DFT results

According to r2SCAN+rVV10 and r2SCAN, As4 Ba3 P2 Sr3 (No. 189) has a Fröhlich coupling constant α for electrons of 0.897, an electron polaron binding energy E_p of 21 meV, a conduction-band polaron mass of 0.36 m_0, a dimensionless Fröhlich hole–phonon coupling constant of 1.20, a hole polaron binding energy of 28 meV and a polaron-renormalised hole mass of 0.87 m_0.